Computed values

formula	symmetry	theory	remark	Raman shift of the most intense peak [1/cm]
NO3Br	P2_12_12_1, No. 19	r2SCAN+D4	with a line 65% as strong at 101 cm⁻¹	212